DFT results

crystal	space group	system	method	remark	result
3C-silicon carbide	F-43m	niobium on the silicon site, in the growth that favours it most, with chemical potentials relative to the elements of -1.28 eV for Nb and -0.59 eV for Si	r2SCAN with HSE06 band edges	not checked against measurements	formation energy with Fermi level at valence band top (charge +1) 1.77 eV; formation energy with Fermi level in mid gap 2.88 eV
gas-phase dissociation BMeCl2 → BMeCl + Cl	-	-	r2SCAN-D4//ωB97X-D3(BJ)	not checked against measurements	bond dissociation energy at 0 K 5.08 eV